First-principles data

HSE06 gives Mg2Cd2HgSe5 (Imm2) a V/N of 28.0 Å³ per atom. GGA-PBEsol predicts that Ti2CoAl3 (R-3m) (remark: without LO-TO splitting) has a highest phonon wavenumber at q = 0 (without LO–TO splitting) of 546 cm-1. SevenNet-l3i5 (machine-learned potential) predicts that Ti2FeIr2PdAl2 (P-4m2) (+1% biaxial strain in the (001) plane) (remark: without LO-TO splitting) has a highest phonon wavenumber at q = 0 (without LO–TO splitting) of 324 cm-1. EAM (force field) predicts that Ag10PtAu (Fmmm) (+3% biaxial (100) strain at constant perpendicular cell length) has an elastic strain energy of 19.04 meV atom⁻¹ and an avg. in-plane stress (+ = tension) of 5.529 GPa.